Li2SrCaBr6 (R3, rhombohedral)
functional: r2SCAN+rVV10
energy of formation: -2.08 eV per atom

Cs2WI6 (Fm-3m)
functional: r2SCAN+U+rVV10
distance to the next valence band of its spin: 0.01 eV

Ca3B2N4 (C2/m, monoclinic)
functional: r2SCAN
electron density of states mass: 2.0 m_e
effective density of conduction states at 300 K: 6.9e+19 per cm³
distance to the next conduction band: 0.57 eV
hole mass: 1.1 m_e
hole density of states mass: 1.3 m_e
effective density of valence states at 300 K: 3.8e+19 per cm³

Ca2Pd4Sb3 (Cmce, orthorhombic)
functional: r2SCAN
interband ε2 (3 eV): 9.9
interband ε2 (5 eV): 7.9

Mg3V2Si4O14 (C2/c)
functional: r2SCAN+U
other spins edge below the valence band top: 2.46 eV
other spins edge above the conduction band bottom: 0.93 eV

CaVBr4 (C2/m, monoclinic)
functional: r2SCAN+U+rVV10
electrons per atom (filled shells, V 3d): 3.6
band centre from the valence band top (filled shells, V 3d): -0.84 eV
electrons per atom (filled shells, Br 4p): 5.6
band centre from the valence band top (filled shells, Br 4p): -2.92 eV

CoPtZn2 (P4/mmm, tetragonal)
functional: r2SCAN
nearest neighbours (Co–Zn): 2.63 Å
nearest neighbours (Pt–Zn): 2.63 Å

Y3RhO (Cmcm)
functional: r2SCAN
magnetisation: 0.032 T
spin polarisation at Fermi level: 12 %

SrMg2SnGe (I4mm)
functional: r2SCAN
electrons per atom (filled shells, Ge 4p): 4.0
band centre from the Fermi level (filled shells, Ge 4p): -2.63 eV

Sr2Ni4Ga3Ge (P-4m2)
functional: r2SCAN
interband ε2 (0.5 eV): 76
interband ε2 (0.75 eV): 54
interband ε2 (1 eV): 37
interband ε2 (1.25 eV): 25
interband ε2 (1.5 eV): 22
interband ε2 (2 eV): 13

BiPt3O6 (Cmmm, orthorhombic)
functional: r2SCAN
absorption of a small sphere in water (400 to 700 nm): 10 μm²/μm³
absorption of a small sphere in water (700 to 1350 nm): 8.0 μm²/μm³

Ti2Pd6Au (C2/m, monoclinic)
functional: r2SCAN
volume: 15.2 Å³ per atom

NaHgIF2 (P21/m)
functional: HSE06
computed least direct gap: 2.80 eV
computed band gap with spin-orbit coupling: 2.51 eV
computed least direct gap with spin-orbit coupling: 2.51 eV

RbLiCoBr4 (P21/m, monoclinic)
functional: r2SCAN+U+rVV10
mean spins with what they induce (Co): 3 μB

SmMgIn (P-62m)
functional: r2SCAN
resistivity times mean free path along worst axis: 175 ×10⁻¹⁶ Ω m²

Sc3Mn2Co7 (R-3m)
functional: r2SCAN
net moment: 1.29 μB per atom